Calculated properties

* rock salt NaI: r2SCAN+rVV10 density 3.80 g/cm³, energy above competing phases -795 meV/atom, cohesive energy 2.77 eV/atom; vs measured: density 3.67 g/cm³ (undoped), cohesive energy 2.5 eV per atom (NaCl structure)
* Rh$_{4}$CaKAs$_{4}$ (Cmmm): r2SCAN density 6.66 g/cm³, energy above competing phases 54 meV/atom, cohesive energy 4.36 eV/atom, states at Fermi level 0.45 per eV per atom
* InTeCl (Pmmn): PBE density 4.54 g/cm³, energy above competing phases 126 meV/atom, cohesive energy 2.64 eV/atom
* PtScAs (F-43m): r2SCAN density 9.08 g/cm³, energy above competing phases 16 meV/atom, cohesive energy 5.45 eV/atom, states at Fermi level 0.00 per eV per atom
* AgLi$_{2}$B$_{2}$ (R-3m): r2SCAN+rVV10 density 4.11 g/cm³, cohesive energy 3.95 eV/atom, states at Fermi level 0.176 per eV per atom
* ordered Mg$_{0.5}$Zn$_{1.5}$TiO$_{4}$ (Cc): r2SCAN density 4.93 g/cm³, cohesive energy 5.29 eV/atom
* BeLaI (P-3m1): PBE density 4.70 g/cm³, energy above competing phases 125 meV/atom, cohesive energy 3.73 eV/atom, states at Fermi level 0.40 per eV per atom
* FeB-type ZrGe: r2SCAN density 7.23 g/cm³, energy above competing phases -27 meV/atom, cohesive energy 5.66 eV/atom, states at Fermi level 0.17 per eV per atom
* Au2Sn (Cmcm): r2SCAN density 13.48 g/cm³, cohesive energy 3.44 eV/atom, states at Fermi level 0.361 per eV per atom
* D019 Al$_{3}$La: r2SCAN density 4.07 g/cm³, energy above competing phases -29 meV/atom, cohesive energy 4.16 eV/atom, states at Fermi level 0.34 per eV per atom; vs measured: density 4.12 g/cm³ (X-ray density)
* Fe$_{3}$U$_{3}$Sb$_{4}$ (I-43d): PBEsol density 11.88 g/cm³, states at Fermi level 0.42 per eV per atom
* In$_{2}$YbSe$_{4}$ (Cccm): r2SCAN+rVV10 density 6.38 g/cm³, energy above competing phases 40 meV/atom, cohesive energy 3.72 eV/atom
* Ga$_{2}$CdO$_{4}$ spinel: r2SCAN density 6.57 g/cm³, energy above competing phases -12 meV/atom, cohesive energy 4.45 eV/atom; vs measured: density 6.62 g/cm³ (spinel, X-ray density)
* MnFeO4 (Cmmm): r2SCAN density 5.40 g/cm³, energy above competing phases 17 meV/atom, cohesive energy 4.90 eV/atom, states at Fermi level 0.11 per eV per atom
* Al$_{2}$BeW$_{18}$Si$_{3}$ (Pmmm): r2SCAN density 16.03 g/cm³, cohesive energy 7.07 eV/atom, states at Fermi level 0.403 per eV per atom
* InHgBa (Imm2): r2SCAN density 7.81 g/cm³, energy above competing phases -8 meV/atom, cohesive energy 2.26 eV/atom, states at Fermi level 0.43 per eV per atom